DFT results

Br3HfN3Ti2 in Pmmn, orthorhombic, gap: HSE06, wavelength: 589, thickness: 500; PBE with independent particles and HSE06's gap, at 589 nm; n at 589 nm: 2.68; Δn at 589 nm: 0.549
BeS2Zn in I-42d, tetragonal, gap: HSE06, wavelength: 589, thickness: 500; r2SCAN with independent particles and HSE06's gap, at 589 nm; n at 589 nm: 2.34; Δn at 589 nm: 0.031
LaScSe3 in Pnma, orthorhombic, gap: HSE06, wavelength: 589, thickness: 500; r2SCAN+rVV10 with independent particles and HSE06's gap, at 589 nm; n at 589 nm: 3.12; Δn at 589 nm: 0.131
F2Pb in P-62m, hexagonal, gap: HSE06, wavelength: 589, thickness: 500; r2SCAN+rVV10 with independent particles and HSE06's gap, at 589 nm; n at 589 nm: 1.95; Δn at 589 nm: 0.021 [expt.: F2Pb (CaF2 type, Fm-3m): refractive index = 1.767 (at 589 nm)]
AsCa4Cd2P3 in Cm, monoclinic, gap: HSE06, wavelength: 589, thickness: 500; r2SCAN with independent particles and HSE06's gap, at 589 nm; n at 589 nm: 3.49; Δn at 589 nm: 0.268
ClEu2H3S3 in Pm, monoclinic, gap: HSE06, wavelength: 589, thickness: 500; r2SCAN+rVV10 with independent particles and HSE06's gap, at 589 nm; n at 589 nm: 2.10; Δn at 589 nm: 0.067
CrLaO4 in I4_1/amd, tetragonal, gap: own, wavelength: 589, thickness: 500; r2SCAN with independent particles and r2SCAN's gap, at 589 nm; n at 589 nm: 2.53; Δn at 589 nm: 0.110
CdS3SeY2 in R-3m, rhombohedral, gap: HSE06, wavelength: 589, thickness: 500; r2SCAN+D4 with independent particles and HSE06's gap, at 589 nm; n at 589 nm: 2.55; Δn at 589 nm: 0.076
GeSSe in Pm, monoclinic, gap: HSE06, wavelength: 589, thickness: 500; r2SCAN+D4 with independent particles and HSE06's gap, at 589 nm; n at 589 nm: 2.70; Δn at 589 nm: 0.042
Sb2SeTe2 in R3m, rhombohedral, gap: HSE06, wavelength: 589, thickness: 500; r2SCAN+D4 with independent particles and HSE06's gap, at 589 nm; n at 589 nm: 6.14; Δn at 589 nm: 1.905
Ag2C2KNaO6 in Cm, monoclinic, gap: HSE06, wavelength: 589, thickness: 500; r2SCAN with independent particles and HSE06's gap, at 589 nm; n at 589 nm: 1.88; Δn at 589 nm: 0.324
zinc-blende CoO, gap: HSE06, wavelength: 589, thickness: 500; r2SCAN+U with independent particles and HSE06's gap, at 589 nm; n at 589 nm: 2.15; Δn at 589 nm: 0.024 [expt.: CoO (B1, Fm-3m): refractive index = 2.33 (at 589 nm)]